[B3LYP-D4/C-PCM with 12 explicit outer waters] aqueous-phase [Co(C4H3O6)(H2O)3], octahedral, singlet, ligand bound by 1 alcohol O and 2 carboxyl O, protonated at alcohol O; ligand, in any protonation state: L-tartrate: average bond distance between Co and the ligand's alcohol O = 1.872 angstrom, dav(Co–O_carboxyl) = 1.905 angstrom, mean Co–O(H2O) bond length = 1.947 angstrom, no. of H-bonds donated to outer H₂O = 6, nHB accepted from outer-shell waters = 6